We ran LDA on TaLi2SbO6 [#146] and found that its hole mass (harmonic mean over directions) is 2.011 m_e.
We ran LDA on HfW4C5 (hafnium tungsten carbide) [#187] and found that its density of states within about 0.2 eV of the Fermi level is 0.364 states/eV per atom.
When ReWS2Te2 [#187] is calculated with PBE+D3(BJ), the volume is 20.8 Å³/atom.
When EuZn2Ge2 (europium zinc germanide) [#129] (strained +1.5% in shear between [110] and [001]) is calculated with GGA-PBE, the largest spin moment on one atom is 6.556 μB, the energy relative to the unstrained cell is 0.468 meV/atom and the shear stress is 0.502 GPa.